Simulation summary

4H-SiC in P63mc, Cu on Si's site, 4H polytype, charge -2, spin 1/2, on the hexagonal site of Si, about Cs symmetry, nucleus: C with 3 Si at 1.82 to 1.85 Å and 1 Cu at 2.01 Å, 2.01 Å from the atom with the most spin, mean of 2 alike
functional: r²SCAN on HSE06 geometries
remark: in a test radical the isotropic part was over 25% off the all-electron value
isotropic ¹³C hyperfine coupling constant: 47.3 MHz
¹³C anisotropic hyperfine parameter b (A∥ = a + 2b): 19.6 MHz